Calculated properties

[r2SCAN + spin-orbit coupling] NaMgMoF6 (space group #163): orbital moment of Mo for c-axis magnetisation = -0.075 μ_B, orbital magnetic moment of molybdenum with spins along [1 −1 0] = -0.064 μ_B
[r2SCAN + spin-orbit coupling] Fe2CoPt2 (space group C2/m): μ_orb of Fe (spins ∥ [0.81 0 1]) = 0.078 μ_B, μ_orb of Co (spins ∥ [0.81 0 1]) = 0.077 μ_B, μ_orb of Pt (spins ∥ [0.81 0 1]) = 0.086 μ_B, orbital magnetic moment of iron with spins along the b axis = 0.082 μ_B, orbital magnetic moment of cobalt with spins along the b axis = 0.067 μ_B, orbital magnetic moment of platinum with spins along the b axis = 0.078 μ_B
[r2SCAN + spin-orbit coupling] CaIr2O6 (space group #162): orbital magnetic moment of oxygen with spins along [120] = 0.023 μ_B, μ_orb of Ir (spins ∥ [0.60 0 1]) = 0.075 μ_B, μ_orb of O (spins ∥ [0.60 0 1]) = 0.027 μ_B
[r2SCAN + spin-orbit coupling] Sr2MnSbO6 (space group #87): orbital moment of Mn for a-axis magnetisation = -0.004 μ_B
[r2SCAN + spin-orbit coupling] HfMnP (space group #62): orbital moment of Hf for a-axis magnetisation = -0.036 μ_B, orbital moment of Mn for a-axis magnetisation = 0.058 μ_B, orbital moment of Hf for c-axis magnetisation = -0.027 μ_B, orbital moment of Mn for c-axis magnetisation = 0.049 μ_B
[r2SCAN + spin-orbit coupling] VPdPt2 (space group I4/mmm): orbital magnetic moment of palladium with spins along [110] = 0.009 μ_B, orbital magnetic moment of palladium with spins along [1 −1 0] = -0.012 μ_B
[r2SCAN + spin-orbit coupling] CoNi5Pt2 (space group C2/m): μ_orb of Co (spins ∥ [1 0 0.23]) = 0.083 μ_B, μ_orb of Co (spins ∥ [−0.41 0 1]) = 0.067 μ_B
[r2SCAN + spin-orbit coupling] WFeRh2 (space group #139): orbital moment of W for c-axis magnetisation = 0.019 μ_B, orbital moment of Rh for c-axis magnetisation = -0.003 μ_B, orbital moment of W for a-axis magnetisation = 0.005 μ_B, orbital moment of Rh for a-axis magnetisation = 0.005 μ_B
[r2SCAN + spin-orbit coupling] FeNi2GaN (space group P4/mmm): orbital moment of Ga for a-axis magnetisation = -0.001 μ_B
[r2SCAN + spin-orbit coupling] MnFe3 (space group P4/mmm): orbital moment of Mn for c-axis magnetisation = 0.002 μ_B, orbital moment of Mn for a-axis magnetisation = 0.005 μ_B
[r2SCAN + spin-orbit coupling] Co3Rh3Pt2 (space group Pmmm): orbital moment of Pt for a-axis magnetisation = 0.045 μ_B, orbital moment of Pt for c-axis magnetisation = 0.058 μ_B
[r2SCAN + spin-orbit coupling] Sc2Co (space group #140): orbital moment of Co for a-axis magnetisation = 0.042 μ_B